When MgNb2S4 in Pnnm (at 300 K) is calculated with r²SCAN, the median free path ℓ of the phonons that carry heat is 47 nm, the median phonon group velocity (heat-carrying modes) is 3.5 km s⁻¹ and the median τph (heat carriers) is 14 ps.
When BaAg2SnSeS3 in P1 is calculated with r²SCAN+rVV10 and r²SCAN (remark: signs depend on the cell's orientation), the piezoelectric coefficient d31 is 2.6 pC/N, the piezoelectric coefficient d32 is -1.1 pC/N, the piezoelectric coefficient d33 is -1.4 pC/N, the piezoelectric coefficient d34 is -0.7 pC/N, the piezoelectric coefficient d35 is -7.1 pC/N and the piezoelectric coefficient d36 is 6.0 pC/N.